DFT results

We ran HSE06 on AlN (Fm-3m) and found that its electron band mass is 0.38 m₀.